With ωB97M-V//ωB97X-D3(BJ), we obtain for gaseous TaCl4(OH2) (name: aquatetrachlorotantalum) (remark: not checked against measurements) an adiabatic ionization energy (AIE) of 6.94 eV.

Calculations on gaseous [Al(NMe2)3]2 (name: tris(dimethylamido)aluminium dimer) with B2GP-PLYP-D3(BJ)//ωB97X-D3(BJ) (remark: not checked against measurements) yield a first adiabatic ionization energy (cation relaxes to a rearranged structure) of 6.63 eV.

With r2SCAN-D4//ωB97X-D3(BJ), we obtain for gaseous ZnMe(CH2tBu) (name: methyl(neopentyl)zinc) (remark: not checked against measurements) an adiabatic ionization energy (AIE) of 8.02 eV.

With r2SCAN-D4//ωB97X-D3(BJ), we obtain for gaseous AlBrI (name: bromoiodoaluminium) an adiabatic ionization energy (AIE) of 7.48 eV.

With r2SCAN-D4//ωB97X-D3(BJ), we obtain for gaseous GeH4 (name: germane) (remark: not checked against measurements) a first adiabatic ionization energy (cation relaxes to a rearranged structure) of 10.25 eV.

With CCSD(T)//ωB97X-D3(BJ), we obtain for gaseous GaH (name: gallium monohydride) (remark: not checked against measurements) an adiabatic ionization energy (AIE) of 8.50 eV and a vertical EA of 0.10 eV.

With r2SCAN-D4//ωB97X-D3(BJ), we obtain for gaseous Ir(NMe2) (name: (dimethylamido)iridium) (remark: not checked against measurements; a ground state's spin is unsure) an adiabatic ionization energy (AIE) of 7.22 eV.

With ωB97M-V//ωB97X-D3(BJ), we obtain for gaseous Fe(CO)(NO) (name: carbonyl(nitrosyl)iron) (remark: not checked against measurements; spin-contaminated; a ground state's spin is unsure) an adiabatic ionization energy (AIE) of 7.12 eV.

Calculations on gaseous Ru(EtCp)2 (name: bis(ethylcyclopentadienyl)ruthenium) with ωB97M-V//ωB97X-D3(BJ) (remark: not checked against measurements) yield an adiabatic ionization energy (AIE) of 6.88 eV.

Calculations on gaseous pyrimidine with CCSD(T)//ωB97X-D3(BJ) (remark: not checked against measurements) yield a first adiabatic ionization energy (cation relaxes to a rearranged structure) of 9.40 eV.

With ωB97M-V//ωB97X-D3(BJ), we obtain for gaseous AlClBr (name: bromochloroaluminium) an adiabatic ionization energy (AIE) of 7.61 eV.

With ωB97M-V//ωB97X-D3(BJ), we obtain for gaseous TaCl4(PMe3) (name: tetrachloro(trimethylphosphine)tantalum) (remark: not checked against measurements) an adiabatic ionization energy (AIE) of 6.59 eV.

Calculations on gaseous BHMe (name: hydrido(methyl)boron) with PBE0-D3(BJ)//ωB97X-D3(BJ) yield an adiabatic ionization energy (AIE) of 7.07 eV.

With PBE0-D3(BJ)//ωB97X-D3(BJ), we obtain for gaseous OF (name: oxygen monofluoride) an adiabatic ionization energy (AIE) of 12.62 eV.

Calculations on gaseous Se(iPr)2 (name: diisopropylselenium) with ωB97M-V//ωB97X-D3(BJ) (remark: not checked against measurements) yield an adiabatic ionization energy (AIE) of 7.84 eV.

With ωB97M-V//ωB97X-D3(BJ), we obtain for gaseous SiH2CH2 (remark: not checked against measurements) an adiabatic ionization energy (AIE) of 8.61 eV.

With B2GP-PLYP-D3(BJ)//ωB97X-D3(BJ), we obtain for gaseous Fe(CO)5 (name: pentacarbonyliron) (remark: this method's mean absolute error is over its lab check's limit; the double hybrid and the other functionals disagree) an adiabatic ionization energy (AIE) of 9.48 eV.

With ωB97M-V//ωB97X-D3(BJ), we obtain for gaseous Sn(CH2tBu)Cl2 (name: dichloro(neopentyl)tin) (remark: not checked against measurements) an adiabatic ionization energy (AIE) of 7.35 eV.

With r2SCAN-D4//ωB97X-D3(BJ), we obtain for gaseous Ga(NMe2) (name: (dimethylamido)gallium) (remark: not checked against measurements) an adiabatic ionization energy (AIE) of 7.32 eV.

Calculations on gaseous SF2 (name: sulfur difluoride) with r2SCAN-D4//ωB97X-D3(BJ) yield an adiabatic ionization energy (AIE) of 9.77 eV.

With B2GP-PLYP-D3(BJ)//ωB97X-D3(BJ), we obtain for gaseous Se(NH2)(NEtMe) (name: amido(ethylmethylamido)selenium) (remark: not checked against measurements; the ion is at best metastable) an adiabatic ionization energy (AIE) of 7.26 eV, an AEA (anion consists of loosely bound fragments) of -0.18 eV and a vertical detachment energy (VDE) of the anion as a loosely bound fragment complex of 2.05 eV.

With PBE0-D3(BJ)//ωB97X-D3(BJ), we obtain for gaseous Rh(NMe2) (name: (dimethylamido)rhodium) (remark: not checked against measurements; a ground state's spin is unsure) an adiabatic ionization energy (AIE) of 6.67 eV.

Calculations on gaseous MnF4 (name: manganese tetrafluoride) with ωB97M-V//ωB97X-D3(BJ) (remark: not checked against measurements) yield an adiabatic ionization energy (AIE) of 12.20 eV, a vertical EA of 3.91 eV, an EA (adiabatic) of 5.22 eV and a vertical photodetachment energy of the anion of 6.53 eV.

With B2GP-PLYP-D3(BJ)//ωB97X-D3(BJ), we obtain for gaseous MnMe(CO)4 (name: tetracarbonyl(methyl)manganese) (remark: not checked against measurements; a ground state's spin is unsure) an adiabatic ionization energy (AIE) of 9.00 eV.